Simulation summary

| crystal | system | method | newly formed C-Si bond length in the product (shorter of two) [Å] | R_C–Si (product, longer of two bonds formed) [Å] |
|---|---|---|---|---|
| otherwise H-terminated 4H-SiC(000-1) with bilayer steps | reaction C2H2(g) → C2H2* (addition to dangling bonds; one C atom bonds to each site) at two neighbouring atoms of a step's edge (bare Si and bare Si), 2.62 nm² cell | r2SCAN+rVV10 | 1.92 | 1.92 |